PBEsol on HSE06 geometries predicts that the Fe(i) defect in Ge (at the measured lattice, charge +1, spin 3/2, about C3v symmetry) has a spin population summed over all Fe atoms of 2.46 electrons and a spin population summed over all Ge atoms of 0.54 electrons.